Simulation summary

Compound, Space group, Theory, Result
Mg3SnO, Pm-3m, r²SCAN, cutoff MFP giving half of the total lattice thermal conductivity at room temperature by the BTE with the r2SCAN meta-GGA 7.0 nm; relative weight of four-phonon processes in the scattering of heat-conducting phonons at room temperature (r2SCAN Boltzmann transport) 10.7 %
Ca3Ta2O8, I4_1/a, r²SCAN, "cutoff MFP giving half of the total lattice thermal conductivity at room temperature by the BTE with the r2SCAN meta-GGA 18.5 nm; isotopically pure average lattice thermal conductivity at room temperature (r2SCAN, BTE) 2.00 W/m-K; relative weight of four-phonon processes in the scattering of heat-conducting phonons at room temperature (r2SCAN Boltzmann transport) 6.4 %"
AgZnGaPo3, Cm, r2SCAN+rVV10, cutoff MFP giving half of the total lattice thermal conductivity at room temperature by the BTE with the r2SCAN meta-GGA 8.8 nm; relative weight of four-phonon processes in the scattering of heat-conducting phonons at room temperature (r2SCAN Boltzmann transport) 35.3 %
In2Ga3As3S3, Pmm2, r²SCAN, "cutoff MFP giving half of the total lattice thermal conductivity at room temperature by the BTE with the r2SCAN meta-GGA 65.4 nm; isotopically pure average lattice thermal conductivity at room temperature (r2SCAN, BTE) 5.55 W/m-K; relative weight of four-phonon processes in the scattering of heat-conducting phonons at room temperature (r2SCAN Boltzmann transport) 27.0 %"
Zr3AuO, Cmcm, r²SCAN, cutoff MFP giving half of the total lattice thermal conductivity at room temperature by the BTE with the r2SCAN meta-GGA 40.5 nm; relative weight of four-phonon processes in the scattering of heat-conducting phonons at room temperature (r2SCAN Boltzmann transport) 5.2 %; lattice thermal conductivity enhancement on isotopic purification at room temperature (r2SCAN) 1.11 %
CdZnPb2As4, I-4, r2SCAN+rVV10, cutoff MFP giving half of the total lattice thermal conductivity at room temperature by the BTE with the r2SCAN meta-GGA 232.1 nm; relative weight of four-phonon processes in the scattering of heat-conducting phonons at room temperature (r2SCAN Boltzmann transport) 25.2 %
magnesium heptaboride, Imma, r²SCAN, "cutoff MFP giving half of the total lattice thermal conductivity at room temperature by the BTE with the r2SCAN meta-GGA 24.7 nm; isotopically pure average lattice thermal conductivity at room temperature (r2SCAN, BTE) 13.90 W/m-K; relative weight of four-phonon processes in the scattering of heat-conducting phonons at room temperature (r2SCAN Boltzmann transport) 6.0 %; proportion of κ_lat remaining with grain-boundary scattering in 50 nm grains at room temperature (r²SCAN meta-GGA) 58 %"
Sc2GeSe, R-3m, r2SCAN+rVV10, cutoff MFP giving half of the total lattice thermal conductivity at room temperature by the BTE with the r2SCAN meta-GGA 26.4 nm; relative weight of four-phonon processes in the scattering of heat-conducting phonons at room temperature (r2SCAN Boltzmann transport) 9.0 %
Ba3InN, C2/m, r²SCAN, cutoff MFP giving half of the total lattice thermal conductivity at room temperature by the BTE with the r2SCAN meta-GGA 11.6 nm; relative weight of four-phonon processes in the scattering of heat-conducting phonons at room temperature (r2SCAN Boltzmann transport) 11.2 %
LiN, Immm, r²SCAN, cutoff MFP giving half of the total lattice thermal conductivity at room temperature by the BTE with the r2SCAN meta-GGA 19.7 nm; relative weight of four-phonon processes in the scattering of heat-conducting phonons at room temperature (r2SCAN Boltzmann transport) 8.0 %
Ra3Cr2S6, R-3c, r²SCAN, cutoff MFP giving half of the total lattice thermal conductivity at room temperature by the BTE with the r2SCAN meta-GGA 24.4 nm; relative weight of four-phonon processes in the scattering of heat-conducting phonons at room temperature (r2SCAN Boltzmann transport) 4.9 %
La4PtSe3, Cmmm, r2SCAN+rVV10, cutoff MFP giving half of the total lattice thermal conductivity at room temperature by the BTE with the r2SCAN meta-GGA 35.5 nm; relative weight of four-phonon processes in the scattering of heat-conducting phonons at room temperature (r2SCAN Boltzmann transport) 8.4 %
Gd5Y3O12, I2_12_12_1, r²SCAN, cutoff MFP giving half of the total lattice thermal conductivity at room temperature by the BTE with the r2SCAN meta-GGA 142.3 nm; relative weight of four-phonon processes in the scattering of heat-conducting phonons at room temperature (r2SCAN Boltzmann transport) 2.1 %
Ba2In2Se5, Pbca, r2SCAN+rVV10, cutoff MFP giving half of the total lattice thermal conductivity at room temperature by the BTE with the r2SCAN meta-GGA 30.2 nm; relative weight of four-phonon processes in the scattering of heat-conducting phonons at room temperature (r2SCAN Boltzmann transport) 6.0 %
Ge2Te3, P-31m, r2SCAN+rVV10, cutoff MFP giving half of the total lattice thermal conductivity at room temperature by the BTE with the r2SCAN meta-GGA 30.7 nm; relative weight of four-phonon processes in the scattering of heat-conducting phonons at room temperature (r2SCAN Boltzmann transport) 6.0 %
barium digermanate, Cmce, r²SCAN, cutoff MFP giving half of the total lattice thermal conductivity at room temperature by the BTE with the r2SCAN meta-GGA 35.7 nm; relative weight of four-phonon processes in the scattering of heat-conducting phonons at room temperature (r2SCAN Boltzmann transport) 5.0 %
Mg2ScCr3S8, R-3m, r²SCAN, cutoff MFP giving half of the total lattice thermal conductivity at room temperature by the BTE with the r2SCAN meta-GGA 149.4 nm; relative weight of four-phonon processes in the scattering of heat-conducting phonons at room temperature (r2SCAN Boltzmann transport) 4.8 %
hexagonal FeInO3, -, r²SCAN, cutoff MFP giving half of the total lattice thermal conductivity at room temperature by the BTE with the r2SCAN meta-GGA 73.4 nm; relative weight of four-phonon processes in the scattering of heat-conducting phonons at room temperature (r2SCAN Boltzmann transport) 3.6 %
GdTa7O19, P-6c2, r²SCAN, cutoff MFP giving half of the total lattice thermal conductivity at room temperature by the BTE with the r2SCAN meta-GGA 11.5 nm; relative weight of four-phonon processes in the scattering of heat-conducting phonons at room temperature (r2SCAN Boltzmann transport) 12.0 %
ZnMnGa4S8, P-4, r2SCAN+rVV10, cutoff MFP giving half of the total lattice thermal conductivity at room temperature by the BTE with the r2SCAN meta-GGA 135.9 nm; relative weight of four-phonon processes in the scattering of heat-conducting phonons at room temperature (r2SCAN Boltzmann transport) 8.0 %
Sc2SiS, Cmcm, r2SCAN+rVV10, cutoff MFP giving half of the total lattice thermal conductivity at room temperature by the BTE with the r2SCAN meta-GGA 34.4 nm; relative weight of four-phonon processes in the scattering of heat-conducting phonons at room temperature (r2SCAN Boltzmann transport) 10.1 %
CrTiVSe4, Cm, r²SCAN, cutoff MFP giving half of the total lattice thermal conductivity at room temperature by the BTE with the r2SCAN meta-GGA 36.5 nm; relative weight of four-phonon processes in the scattering of heat-conducting phonons at room temperature (r2SCAN Boltzmann transport) 3.9 %
ordered Hg0.5Cd0.5Te0.5Se0.5, R3m, r2SCAN+rVV10, cutoff MFP giving half of the total lattice thermal conductivity at room temperature by the BTE with the r2SCAN meta-GGA 13.6 nm; relative weight of four-phonon processes in the scattering of heat-conducting phonons at room temperature (r2SCAN Boltzmann transport) 50.2 %
LaGaGeH, P3m1, r2SCAN+rVV10, cutoff MFP giving half of the total lattice thermal conductivity at room temperature by the BTE with the r2SCAN meta-GGA 10.5 nm; relative weight of four-phonon processes in the scattering of heat-conducting phonons at room temperature (r2SCAN Boltzmann transport) 8.2 %
Cu2GeTe2Se, Cmc2_1, r²SCAN, cutoff MFP giving half of the total lattice thermal conductivity at room temperature by the BTE with the r2SCAN meta-GGA 66.3 nm; relative weight of four-phonon processes in the scattering of heat-conducting phonons at room temperature (r2SCAN Boltzmann transport) 13.1 %
Sc4GeTe4, C2/m, r²SCAN, cutoff MFP giving half of the total lattice thermal conductivity at room temperature by the BTE with the r2SCAN meta-GGA 58.4 nm; relative weight of four-phonon processes in the scattering of heat-conducting phonons at room temperature (r2SCAN Boltzmann transport) 4.8 %; lattice thermal conductivity enhancement on isotopic purification at room temperature (r2SCAN) 2.28 %
PdCrTiO6, P4_2nm, r²SCAN, cutoff MFP giving half of the total lattice thermal conductivity at room temperature by the BTE with the r2SCAN meta-GGA 22.2 nm; relative weight of four-phonon processes in the scattering of heat-conducting phonons at room temperature (r2SCAN Boltzmann transport) 10.4 %
Bi3InSe6, R3m, r2SCAN+rVV10, "cutoff MFP giving half of the total lattice thermal conductivity at room temperature by the BTE with the r2SCAN meta-GGA 15.1 nm; isotopically pure average lattice thermal conductivity at room temperature (r2SCAN, BTE) 1.01 W/m-K; relative weight of four-phonon processes in the scattering of heat-conducting phonons at room temperature (r2SCAN Boltzmann transport) 10.8 %; κ_L along the highest-κ direction at room temperature (r2SCAN, BTE) 1.30 W/m-K"
SrIn2As2, P63/mmc, r²SCAN, cutoff MFP giving half of the total lattice thermal conductivity at room temperature by the BTE with the r2SCAN meta-GGA 33.8 nm; relative weight of four-phonon processes in the scattering of heat-conducting phonons at room temperature (r2SCAN Boltzmann transport) 7.2 %
monoclinic Gd2O3, C2/m, r²SCAN, cutoff MFP giving half of the total lattice thermal conductivity at room temperature by the BTE with the r2SCAN meta-GGA 18.7 nm; relative weight of four-phonon processes in the scattering of heat-conducting phonons at room temperature (r2SCAN Boltzmann transport) 16.7 %
Cu3GaTe4, Pmn2_1, r2SCAN+rVV10, cutoff MFP giving half of the total lattice thermal conductivity at room temperature by the BTE with the r2SCAN meta-GGA 108.3 nm; relative weight of four-phonon processes in the scattering of heat-conducting phonons at room temperature (r2SCAN Boltzmann transport) 19.7 %
silicon monoselenide, Cmc2_1, r2SCAN+rVV10, cutoff MFP giving half of the total lattice thermal conductivity at room temperature by the BTE with the r2SCAN meta-GGA 26.8 nm; relative weight of four-phonon processes in the scattering of heat-conducting phonons at room temperature (r2SCAN Boltzmann transport) 15.3 %